DFT results

Q: What does r2SCAN+rVV10 give for BaF10S2 (C2/c)?
A: The shear modulus μ is 8.3 GPa, the elastic modulus is 21.8 GPa, the Poisson's ratio is 0.31, the ρ is 3.51 g/cm^3, the bulk modulus (K) is 16.4 GPa and the universal anisotropy index (5G_V/GR + KV/KR − 6) is 2.9.

Q: What does r2SCAN+rVV10 give for NbS8Zr3 (R-3m)?
A: The shear modulus μ is 21.2 GPa, the elastic modulus is 53.2 GPa, the Poisson's ratio is 0.25, the ρ is 3.85 g/cm^3, the bulk modulus (K) is 28.8 GPa and the universal anisotropy index (5G_V/GR + KV/KR − 6) is 9.6.

Task: estimate the r2SCAN result for AlGePd5 (P4/mmm).
Answer: shear modulus μ 63.1 GPa, elastic modulus 169 GPa, Poisson's ratio 0.34, ρ 9.81 g/cm^3, bulk modulus (K) 171 GPa and universal anisotropy index (5G_V/GR + KV/KR − 6) 0.48

Q: What does r2SCAN give for Bi2La2O12Ti3 (Fmm2)?
A: The shear modulus μ is 67.3 GPa, the elastic modulus is 165 GPa, the Poisson's ratio is 0.22, the ρ is 7.01 g/cm^3, the bulk modulus (K) is 96.7 GPa and the universal anisotropy index (5G_V/GR + KV/KR − 6) is 0.47.